{"compound": "SrCuO6I(11-20)", "space_group": "P312, trigonal", "system": "5.1 Å thick", "method": "r2SCAN+D4", "maximum site-projected spin moment [Bohr magnetons]": 0.000}